Simulation summary

Al2Fe7 in P-3m1, No. 164, under biaxial strain of +3.6% in the (0001) plane, other dimensions fixed / PBEsol+DMFT / largest local d moment surviving at long times in the paramagnet: 2.398 μ_B / largest unscreened (instantaneous) d-shell local moment: 2.665 μ_B